InGaZnO$_4$ (amorphous, low density, 4.75 g/cm³), O atom (bonded to 2 Ga and 2 Zn; to 2 Ga and 1 Zn without the defect; 2.53 Å from the defect) at interstitial H (charge -1; as H on metal; nearest metals Ga at 1.7 Å, In at 2.0 Å, In at 2.4 Å, In at 3.2 Å and Ga at 3.4 Å) by LAK on r2SCAN geometries (remark: such values missed their lab check; a learned potential made the glass; usually not the lowest form at this charge) → quadrupole coupling C_Q of ¹⁷O 3.21 MHz